Task: estimate the r2SCAN meta-GGA result for a sheet of MnCoO4 in C2/m (1 layer).
Answer: E_vac − E_VBM 8.15 eV

Q: What does r2SCAN meta-GGA give for the rhombohedral BaCeO3(11-20) surface (12.5-Å-thick slab)?
A: The E_vac − E_VBM is 5.20 eV.

Task: estimate the HSE06 hybrid DFT result for the KHoS2(11-20) surface in R-3m (4.0-Å-thick slab) (remark: not the ground state).
Answer: E_vac − E_VBM 5.85 eV

Task: estimate the rVV10 result for a freestanding sheet of TiP2S6 in R3 (1L).
Answer: E_vac − E_VBM 6.51 eV